Computed values

PBEsol predicts that CaCoCu2O4 (P4/mmm, tetragonal) has a C13 of 22.41 GPa, a C33 of 78.67 GPa, a C44 of 14.74 GPa, a largest on-site spin moment of 1.214 Bohr magnetons and a ν<sub>VRH</sub> of 0.330.
PBEsol gives AcZn<sub>2</sub>VN<sub>4</sub> (I-42m) a C13 of 113.1 GPa, a C33 of 149.1 GPa, a C44 of 54.04 GPa, a ν<sub>VRH</sub> of 0.341, a longitudinal wave velocity of the polycrystalline aggregate of 5.360 km/s and a shear sound speed (polycrystalline) of 2.631 km/s.
PBEsol gives MgY<sub>2</sub>SnN<sub>4</sub> (I-42m) a C13 of 104.3 GPa, a C33 of 127.6 GPa, a C44 of 46.66 GPa, a ν<sub>VRH</sub> of 0.368, a longitudinal wave velocity of the polycrystalline aggregate of 5.705 km/s and a shear sound speed (polycrystalline) of 2.607 km/s.
PBEsol predicts that HfSiC<sub>2</sub> (P3m1) has a C13 of 131.4 GPa, a C33 of 235.8 GPa, a C44 of 43.86 GPa, a ν<sub>VRH</sub> of 0.339, a longitudinal wave velocity of the polycrystalline aggregate of 5.860 km/s and a shear sound speed (polycrystalline) of 2.891 km/s.
PBEsol predicts that Na3Sr3AsSb2 (P-62m) has a C13 of 18.78 GPa, a C33 of 69.12 GPa, a C44 of 27.24 GPa, a ν<sub>VRH</sub> of 0.205, a longitudinal wave velocity of the polycrystalline aggregate of 4.014 km/s and a shear sound speed (polycrystalline) of 2.444 km/s.
PBEsol gives CaCdSi<sub>2</sub>N<sub>4</sub> (I-4) a C13 of 141.0 GPa, a C33 of 152.3 GPa, a C44 of 123.5 GPa, a ν<sub>VRH</sub> of 0.301, a longitudinal wave velocity of the polycrystalline aggregate of 7.467 km/s and a shear sound speed (polycrystalline) of 3.981 km/s.
HSE06 gives BaCa<sub>2</sub>Mg (P4/mmm) a C13 of 13.32 GPa, a C33 of 26.39 GPa, a C44 of 10.97 GPa, a ν<sub>VRH</sub> of 0.260, a longitudinal wave velocity of the polycrystalline aggregate of 3.424 km/s and a shear sound speed (polycrystalline) of 1.951 km/s.
PBEsol gives Ba3Se2Te (P-3m1) a C13 of 28.19 GPa, a C33 of 55.70 GPa, a C44 of 30.02 GPa, a ν<sub>VRH</sub> of 0.264, a longitudinal wave velocity of the polycrystalline aggregate of 3.555 km/s and a shear sound speed (polycrystalline) of 2.014 km/s.
PBEsol gives NaAlS<sub>2</sub> (R-3m) a C13 of 27.36 GPa, a C33 of 105.5 GPa, a C44 of 33.44 GPa, a ν<sub>VRH</sub> of 0.230, a longitudinal wave velocity of the polycrystalline aggregate of 6.677 km/s and a shear sound speed (polycrystalline) of 3.952 km/s.
PBEsol gives CaIr<sub>2</sub>O<sub>6</sub> (P-31m) a C13 of 67.37 GPa, a C33 of 91.48 GPa, a C44 of 41.81 GPa, a largest on-site spin moment of 0.459 Bohr magnetons, a ν<sub>VRH</sub> of 0.323 and a longitudinal wave velocity of the polycrystalline aggregate of 4.572 km/s.
HSE06 predicts that ScCd2 (P6/mmm) has a C13 of 37.88 GPa, a C33 of 96.05 GPa, a C44 of 32.38 GPa, a ν<sub>VRH</sub> of 0.261, a longitudinal wave velocity of the polycrystalline aggregate of 4.140 km/s and a shear sound speed (polycrystalline) of 2.356 km/s.
SOGGA predicts that SnPAsO<sub>6</sub> (P312) has a C13 of 71.92 GPa, a C33 of 173.6 GPa, a C44 of 41.55 GPa, a ν<sub>VRH</sub> of 0.304, a longitudinal wave velocity of the polycrystalline aggregate of 6.637 km/s and a shear sound speed (polycrystalline) of 3.521 km/s.
PBEsol predicts that Ba3Lu2S6 (I4/mmm) has a C13 of 28.22 GPa, a C33 of 82.56 GPa, a C44 of 14.31 GPa, a ν<sub>VRH</sub> of 0.318, a longitudinal wave velocity of the polycrystalline aggregate of 3.942 km/s and a shear sound speed (polycrystalline) of 2.038 km/s.
r²SCAN predicts that PtAu<sub>3</sub> (P4/mmm) has a C13 of 171.8 GPa, a C33 of 194.1 GPa, a C44 of 42.41 GPa, a ν<sub>VRH</sub> of 0.433, a longitudinal wave velocity of the polycrystalline aggregate of 3.316 km/s and a shear sound speed (polycrystalline) of 1.142 km/s.
PBEsol predicts that ordered MgSn<sub>0.5</sub>Ge<sub>0.5</sub>As<sub>2</sub> (I-4) has a C13 of 44.68 GPa, a C33 of 67.99 GPa, a C44 of 32.89 GPa, a ν<sub>VRH</sub> of 0.312, a longitudinal wave velocity of the polycrystalline aggregate of 4.432 km/s and a shear sound speed (polycrystalline) of 2.315 km/s.
r²SCAN gives LaTeF (P4/nmm) a C13 of 55.25 GPa, a C33 of 87.21 GPa, a C44 of 42.01 GPa, a ν<sub>VRH</sub> of 0.288, a longitudinal wave velocity of the polycrystalline aggregate of 4.211 km/s and a shear sound speed (polycrystalline) of 2.298 km/s.